Q: What does r²SCAN-L give for AlB3N3P [P-6m2, #187]?
A: The median energy of the optical transitions is 5.185 eV.

Task: estimate the SCAN+rVV10 result for FeRuHfGe [F-43m, #216].
Answer: median energy of the optical transitions 2.933 eV